DFT results

Crystal & Symmetry & System & Theory & Remark & Result \\
\hline
NbTi & Fd-3m & - & MACE-MPA-0 (machine-learned potential) & - & volume per atom 18 Å³ per atom \\
Cs2SrMg2S4 & C2/m & - & DD-RSH-CAM & - & calculated minimum direct band gap 4.865 eV \\
In2SSe2 & Cm & - & DFT (r2SCAN) & - & mh* (harmonic average over directions) 0.993 mₑ \\
Al2Se5 & C2/m & - & DFT-LDA & - & calculated minimum direct band gap 1.392 eV \\
H6KNaRbRh & P3m1 & - & hybrid DFT (HSE06) & - & calculated energy gap 4.5 eV \\
Al2Co3Mo3 & R32 & at 12 GPa & PET-OMat-S (machine-learned potential) & without LO-TO splitting & highest-frequency Γ mode without LO–TO splitting 357 cm-1 \\
MoSe4V & P-6m2 & - & HSE12s & - & calculated energy gap 0.0 eV \\
LaScPt2Zn & I-4m2 & +1.5% biaxial strain in the (001) plane & rMS-RPBEl & - & volume per atom 21 Å³ per atom \\
AlGaMg6 & P4/mmm & on the lattice of Mg6AlSn & OFR2 & - & density of states N(E) averaged over approximately EF ± 0.2 eV 0.427 states/eV per atom \\
Ga2MgSe3Te & P1 & -0.75% uniaxial strain along [010] & DD-RSH-CAM & - & calculated minimum direct band gap 2.914 eV \\
CsS2Sc & P63/mmc & -3% uniaxial strain along [1-100] & DFT-LDA & without LO-TO splitting & highest-frequency Γ mode without LO–TO splitting 380 cm-1 \\
AcN4PZn2 & I-42m & +0.75% biaxial strain in the (100) plane & r²SCAN+rVV10 & - & strain-induced change in total energy 1.032 meV per atom; mean in-plane stress σ∥ (positive = tensile) 1.755 GPa \\